{"formula": "In vacancy near where Al2O3 meets the cation-terminated (001) face of In0.5Ga0.5As", "case": "3.3 Å into the In0.5Ga0.5As from interface 2, the lower cation-terminated (001) face of In0.5Ga0.5As against Al2O3, at a site bonded to 4 As", "xc": "HISS", "remark": "one site in one model; one charge is only metastable; the defect moves or rebonds away from this site; not converged with the cell's size; the same calculation in HSE06 missed its lab check", "defect transition level (+3/+2) above E_V of In0.5Ga0.5As [eV]": 1.04}